B6N5As (space group Cm), at 8 GPa by DFT-LDA => computed minimum direct energy gap 1.336 eV
FeSSeZn (space group Cm, no. 8) by MACE-MPA-0 (machine-learned potential) (remark: doubtful) => bulk modulus B 53 GPa
CdI2, two-dimensional structure by r2SCAN meta-GGA => electron affinity χ 3.77 eV
Hg2MnRh (space group Fm-3m, no. 225), at 3 gigapascals by DFT (PBE) (remark: doubtful) => lattice parameter a 6.499 Å
Al2CoNi (space group P4/mmm, no. 123) by DFT (PBE) => V/N 11.9 Å³ per atom
BaO6SrTi2 (space group Amm2, no. 38), (001) in-plane biaxial strain of +1% by rigid-ion Morse (force field) (remark: doubtful) => V/N 12.6 Å³ per atom
rock-salt NiO, (110) plane strained biaxially by +1.6%, remaining dimensions unchanged by DFT (PBE) (remark: not the ground state) => net spin moment 0.93 Bohr magnetons per atom
FeNiPdPt (space group Pmmm, no. 47), at 16 gigapascals by DFT (PBE) => density of states N(E) averaged over approximately E_F ± 0.2 eV 0.858 states/eV per atom, average Fermi velocity 3.063 10⁵ m/s, spin polarization around the Fermi energy -58.23 %, largest local magnetic moment (spin contribution) 3.084 μ_B
HfS2 (space group P63/mmc, no. 194) by DFT-LDA (remark: doubtful: it includes the strain energy of another functional's geometry) => E − E_1T 212.7 meV per atom
AlBi2LiPb (space group Pmmm, no. 47) by DFT (PBEsol) => V/N 31.4 Å³ per atom
WMoSe4, sheet, +2.4% uniaxial strain along a shortest lattice vector, other dimensions held by GFN1-xTB (tight binding) (remark: without LO-TO splitting) => highest-frequency Γ mode without LO–TO splitting 304 cm-1
BiSbTe3, two-dimensional structure by DFT (PBEsol) => lattice parameter a 4.289 Å, unit-cell edge length b 7.442 Å, average nearest-neighbour interatomic distance 3.013 Å, vertical distance between the top and bottom atoms 7.442 Å, shortest Bi–X distance (X in the first shell) 3.056 Å, longest Bi bond length in the first coordination shell 3.200 Å
CdHg2Se3 (space group P3m1, no. 156) by DFT (PBEsol) (remark: without LO-TO splitting) => highest-frequency Γ mode without LO–TO splitting 183 cm-1
O6Pb2TiZr (space group P4/mmm, no. 123) by HSE06 hybrid DFT => computed band gap 2.85 eV
Ga4PAsSb2 (space group Ama2) by DFT-LDA => formation energy from the elements -0.21 eV per atom
HNaS (space group Pbcm, no. 57) by DFT (PBEsol) => V/N 16.4 Å³ per atom
Zn3SeTe2 (space group Cmc21), +3% biaxial strain in the (001) plane by DFT (PBE) => computed minimum direct energy gap 0.854 eV
GaAl2BSb4 (space group Pm) by DFT (PBE) => formation energy from the elements 0.08 eV per atom
GeS6TaV, two-dimensional structure, +3% in-plane uniaxial strain perpendicular to the shortest lattice vector by DFT (PBEsol) => electron affinity χ 5.46 eV
Ge2MgO6Zn (space group Cm, no. 8) by DFT (PBE) (remark: doubtful) => reciprocal of the direction-averaged inverse hole effective mass 1.970 mₑ
orthorhombic InS (space group Pnnm, no. 58), (001) plane strained biaxially by -2.25%, remaining dimensions unchanged by PET-MAD-S 1.6 (machine-learned potential) (remark: doubtful: it relaxed to a cell whose proportions differ from the given one's by over 8%) => strain energy per atom 8.482 meV per atom, average in-plane stress (σ_xx + σ_yy)/2 (tensile > 0) -2.608 GPa
BaMnInF7 (space group C2/c) by PBE+U => largest local magnetic moment (spin contribution) 4.660 μ_B
CdPbSe2 (space group P-6m2, no. 187), lattice fixed to that of PbZnSe2 by vdW-DF2 => density of states N(E) averaged over approximately E_F ± 0.2 eV 0.411 states/eV per atom
CuAl2-type NiZr2, (100) in-plane biaxial strain of +3% by BLYP => density of states N(E) averaged over approximately E_F ± 0.2 eV 1.062 states/eV per atom